Simulation summary

When BeCd3SeTe3 (space group Amm2, No. 38) is calculated with r2SCAN meta-GGA, the hole effective mass (harmonic mean over directions) is 0.258 m₀, the isotropic shear modulus μ (Hill approximation) is 18.02 GPa, the polycrystalline Young's modulus (Hill) is 47.91 GPa, the VRH Poisson's ratio is 0.329 and the longitudinal acoustic velocity (polycrystalline average) is 3.574 km/s. When Nb5Al3C (space group P63/mcm, No. 193) is calculated with DFT (PBEsol), the E_f is -0.40 eV per atom. We ran HSE06 hybrid DFT on CsTaAs2O8 (space group C2/m, No. 12) (+1% (010) biaxial strain) and found that its longest center-to-vertex distance in the As coordination polyhedron is 1.705 Å and its ε_⊥ (normal to the (010) plane) is -0.304 %. We ran DD-RSH-CAM on CsCuF6 (space group R-3, No. 148) (+0.5% (10-10) biaxial strain) and found that its calculated bandgap energy is 6.11 eV. When Ti6TlInN2 (space group P4/mmm, No. 123) is calculated with TPSS, the calculated bandgap energy is 0.00 eV. We ran PBEsol+DMFT on nickel digermanide (space group I4/mmm, No. 139) and found that its maximum PM-phase persistent d-shell moment is 0.087 μB, its largest instantaneous d-shell magnetic moment is 0.995 μB and its QP mass enhancement is 1.242. When Li4OBr2 (space group I4/mmm, No. 139) (+1% (110) biaxial strain) is calculated with r2SCANh, the calculated bandgap energy is 6.11 eV. We ran HSE06 hybrid DFT on Lu4Sc2CoO12 (space group P1, No. 1) and found that its largest on-site spin moment is 2.030 μB. We ran HSE06 hybrid DFT on Mg2BO3F (space group R-3c, No. 167) and found that its C33 is 88.29 GPa, its C44 is 6.78 GPa and its VRH Poisson's ratio is 0.381. When KAlTe2 (space group P42/m) (+1.5% biaxial strain in the (001) plane) is calculated with GW (G0W0 from r2SCAN), the calculated bandgap energy is 3.87 eV. We ran BEEF-vdW on VFe2Pd6 (space group Fmmm, No. 69) (uniaxial strain ε = -3% along [001]) (remark: doubtful) and found that its N(E) within ~0.2 eV of E_F is 0.788 states/eV per atom, its electron spin polarization in an energy window around E_F is -49.18 % and its largest on-site spin moment is 2.858 μB. We ran PBEsol+DMFT on MgV2O4 (space group Fd-3m, No. 227) (constrained to the MgCo2O4 lattice) and found that its maximum PM-phase persistent d-shell moment is 1.656 μB, its largest instantaneous d-shell magnetic moment is 2.056 μB and its QP mass enhancement is 6.582. We ran MS0 on MnGeTe4 (space group C2/m, No. 12) and found that its N(E) within ~0.2 eV of E_F is 0.526 states/eV per atom, its electron spin polarization in an energy window around E_F is 15.08 % and its largest on-site spin moment is 3.339 μB. We ran DFT (PBEsol) on AlGaSSe2 (space group P43, No. 78) and found that its atomic volume is 27.1 A^3/atom. When Cs2CrClBr5 (space group I4mm, No. 107) (-2.4% (001) biaxial strain) is calculated with r2SCAN meta-GGA, the net magnetic moment μ is 0.23 Bohr magnetons per atom. When Rh2CoAl3 (space group P4/mmm, No. 123) is calculated with PET-OMat-S (machine-learned potential), the isotropic shear modulus μ (Hill approximation) is 98.83 GPa, the polycrystalline Young's modulus (Hill) is 251.3 GPa, the C11 is 284.9 GPa, the C12 is 134.1 GPa, the C13 is 127.7 GPa and the C33 is 298.9 GPa. We ran DFT (PBEsol) on La2Pt3ZnSb4 (space group P-4m2, No. 115) and found that its D_calc is 10.39 g/cm³, its mean nearest-neighbour (NN) spacing is 2.783 Å, its cell parameter a is 4.710 Å, its unit-cell edge length c is 10.20 Å and its mean first-shell distance ⟨R⟩ for the Pt site is 2.654 Å. When TiCoCuIr (space group F-43m, No. 216) is calculated with revTPSS, the atomic volume is 12.9 A^3/atom. When Rb2KNb3O9 (space group P3m1) is calculated with revPBE0, the onset of the high-absorption region (α ≥ 10/μm) is 5.745 eV, the reflectance at 589 nm is 12.38 %, the n(589 nm) is 2.086, the imaginary refractive index (589 nm) is 0.000, the n(193 nm) is 2.970 and the imaginary refractive index (193 nm) is 1.069. We ran SevenNet-l3i5 (machine-learned potential) on NaHCl2 (space group Pnnm, No. 58) (uniaxial strain ε = +3% along [010]) and found that its atomic volume is 21.6 A^3/atom. We ran BLYP on Sc5AsTe4 (space group Immm, No. 71) and found that its atomic volume is 26.2 A^3/atom. We ran DFT (PBEsol) on ZrRuSi (space group P-62m, No. 189) (uniaxial strain ε = +4.5% along [11-20]) and found that its N(E) within ~0.2 eV of E_F is 0.514 states/eV per atom, its total energy per atom referenced to zero strain is 24.20 meV/atom and its longitudinal stress in uniaxial tension (+) or compression (−) is 10.73 GPa. We ran PET-OMat-S (machine-learned potential) on Zn7HgSe7Te (space group P3m1) and found that its E_f is -0.59 eV per atom. We ran PET-OMat-S+D3(BJ) (machine-learned potential) on ordered Rb1.5KLi0.5As (space group R-3m, No. 166) and found that its C44 is 5.06 GPa, its VRH Poisson's ratio is 0.271, its longitudinal acoustic velocity (polycrystalline average) is 2.964 km/s, its transverse wave speed c_T in a polycrystalline solid is 1.663 km/s and its θ_D^el is 171.6 K. We ran DFT-LDA on ZrAu7 (space group Fm-3m, No. 225) and found that its lowest optical phonon frequency at Γ (imaginary shown as negative) is 59.99 cm^-1. When Bi8Te3 (space group R-3m, No. 166) is calculated with SCAN+rVV10, the E_f is -0.07 eV per atom. We ran HSE06 hybrid DFT on YRh2B2C (space group I4/mmm, No. 139) and found that its atomic volume is 12.1 A^3/atom. When VMoSi (space group Pnma, No. 62) is calculated with DFT (PBEsol), the N(E) within ~0.4 eV of E_F is 0.804 states/eV per atom. We ran PET-OMat-S (machine-learned potential) on V2FeCo3 (space group C2, No. 5) and found that its E_f is -0.05 eV per atom. When V3Zn2 (space group I4/mmm, No. 139) (uniaxial strain ∥ [110]: +1.5%, transverse dimensions constant) is calculated with r2SCAN meta-GGA, the mean nearest-neighbour (NN) spacing is 2.550 Å, the shortest V–X distance (X in the first shell) is 2.550 Å and the longest center-to-vertex distance in the V coordination polyhedron is 2.780 Å. We ran PBEsol+SOC on UAg2 (space group Cmcm, No. 63) and found that its net magnetic moment μ is 0.93 Bohr magnetons per atom. When AuIn2 (space group Fm-3m) (+0.75% uniaxial strain along [111]) is calculated with r2SCAN meta-GGA, the N(E) within ~0.2 eV of E_F is 0.332 states/eV per atom, the mean Fermi velocity ⟨v_F⟩ is 12.13 10⁵ m/s, the total energy per atom referenced to zero strain is 0.057 meV/atom and the longitudinal stress in uniaxial tension (+) or compression (−) is 0.264 GPa.